DFT results

[transition-state theory on optB88-vdW//r²SCAN+rVV10] amorphous SiO2 with 4.1 OH per nm², (1,3-cyclohexadiene)(p-cymene)ruthenium adsorbed on a full inhibitor layer of bis(dimethylamino)dimethylsilane (bound by SiMe2(NMe2)2 + H* → SiC4H12N* + C2H7N; 2.1 per nm²), less one molecule per cell,, 1.45 nm² cell, gas at 10 Pa (remark: not checked against measurements; one patch of a glass that a learned potential made; the reference layer relaxed to a lower form; the slab has a lower form; with estimated vibrations): log₁₀ of the equilibrium fractional surface coverage of the undissociated molecule at 250 °C, reactions excluded = -3.4